Calculated properties

| compound | system | functional | mean distance from B to 3 C neighbours (for the defect's B) [Å] | net spin moment [μB] |
|---|---|---|---|---|
| 4H-SiC | silicon-site boron adjacent to carbon-site sulfur (B_Si–S_C), 4H, q = 0, point group C3v | DFT-r2SCAN | 1.694 | 1 |